Simulation summary

The (11-20) facet of rhombohedral GaIn4Sb5 (R3m) (9.3 Å film) was studied in PBE+D3(BJ), where its E_vac − E_CBM equals 3.90 eV.

A (010) surface slab of TiGeSi (about 9 Å thick (on the ordered crystal's own axes), with C for the outermost Ge) was studied in r2SCAN meta-GGA, where its work function Φ equals 3.46 eV.

Within PBE+D3(BJ), a sheet of Al2SeS (R3m) (1 layer) is found to have a cleaving energy of 0.28 J/m^2.

Within DFT (PBEsol), the (11-20) surface of Li3AgPCl (R3m) (14.2 Å film) is found to have an E_vac − E_CBM of 2.83 eV.

Within DFT-LDA, a neutral vacant Al site (Vac_Al) in tetragonal Al4CoIr (P4/mmm) (24-atom cell) is found to have a D(E) averaged from about 0.4 eV below to about 0.4 eV above EF of 0.373 states/eV per atom.

Within DFT-LDA, As substituting for Te (site 6 of 6) in Mg3Cd5Se2Te6 (Cm) (1 in 18) (remark: doubtful) is found to have a calculated largest gap near EF of 0.484 eV.

The (001) facet of tetragonal NbTi2N3 (I4/mmm) (6.4 Å film) was studied in r2SCAN meta-GGA, where its work function Φ equals 2.97 eV.

Within DFT (PBEsol), the (010) facet of monoclinic AlAsN2O (Cc) (8.7 Å film) is found to have a mean nearest-neighbor separation of 1.728 Å, a film thickness (nucleus to nucleus) of 7.359 Å and a min. internuclear distance of 1.662 Å.